Task: estimate the r2SCAN+rVV10 result for CH6N2O3 (Pbcn, no. 60).
Answer: m_e*[001] 1.1 m₀ and effective mass of electrons along the crystallographic a axis 1.7 m₀

Q: What does DFT-r2SCAN give for Ac3O4I (P4/mmm, no. 123)?
A: The effective mass of conduction electrons within the a–b plane is 0.29 m₀ and the m_e*[001] is 1.2 m₀.